Sc$_{4}$Zr$_{5}$ (I4/mmm, #139) was studied in DFT (r2SCAN), where its density of states within about 0.4 eV of the Fermi level equals 1.335 states/eV per atom.
CoCu (P3m1, #156) was studied in DFT (r2SCAN), where its density of states within about 0.4 eV of the Fermi level equals 0.590 states/eV per atom, its spin polarisation near the Fermi level equals -51.57 % and its largest spin moment on one atom equals 1.902 μB.
orthorhombic platinum silicide (Pnma, #62) was studied in r2SCAN-L, where its density of states within about 0.4 eV of the Fermi level equals 0.242 states/eV per atom.
Ru$_{5}$AuGa$_{6}$ (Immm, #71) was studied in TM, where its density of states within about 0.4 eV of the Fermi level equals 0.473 states/eV per atom.